Crystal & Symmetry & Theory & Atomic volume [Å³/atom] \\
\hline
HfZrPd & P4/mbm & DFT-PBE & 20.1 \\
(CH4N2)(C2N2S4) & P1 & r²SCAN+D4 & 15.5 \\